Simulation summary

- corundum-type gallia, biaxially strained by +2% in the (0001) plane: PET-OMat-S (machine-learned potential) softest optical mode frequency at q = 0 (negative if unstable) 135.4 cm-1
- BaAlSiH in P3m1, under biaxial strain of +1% in the (0001) plane, other dimensions fixed: rSCAN electron effective mass 0.32 mₑ
- tungsten disulphide, 2D sheet, biaxial in-plane strain ε = +3%: DFT-PBE electron affinity 4.3 eV
- Na2H3CO4F in P21/m, +2% biaxial strain in the (010) plane: DFT-PBEsol atomic volume 10 Å³/atom
- ordered Ge1.5Si1.5N4 in P-6, under biaxial strain of +1.5% in the (0001) plane, other dimensions fixed: DFT-PBE total energy per atom referenced to zero strain 7.563 meV/atom, avg. in-plane stress (+ = tension) 7.000 GPa
- beta-Cu2HgI4 in I-42m: DFT (LDA) Voigt–Reuss–Hill shear modulus 10.22 GPa, VRH-averaged elastic modulus E 27.98 GPa, single-crystal elastic constant C11 48.75 GPa, single-crystal elastic constant C12 37.67 GPa, single-crystal elastic constant C13 30.52 GPa
- Ta2V2Se3STe4, 2D sheet, keeping the Ta2Nb2Se3STe4 lattice: DFT-PBE average nearest-neighbor distance 2.582 angstrom, thickness between the outermost atoms 3.815 angstrom, ⟨dNN⟩ (V site, 6-fold coordination) 2.645 angstrom
- CsPbBrCl2 in P4/mmm, under biaxial strain of -3% in the (100) plane, other dimensions fixed: GLLB-SC electron effective mass 0.22 mₑ
- FeCoNi in I4mm: DFT-PBEsol atomic volume 11 Å³/atom
- Ga2S2Te in I4_1md, biaxially strained by -3.6% in the (001) plane: PBE0@PBE calculated min. direct gap 3.412 eV
- titanium(II) oxide in P6_3/mmc: RPBE calculated bandgap energy 0.0 eV
- Fe3CoTe4 in P-4m2, biaxially strained by +1.5% in the (001) plane: rev-vdW-DF2 atomic volume 22 Å³/atom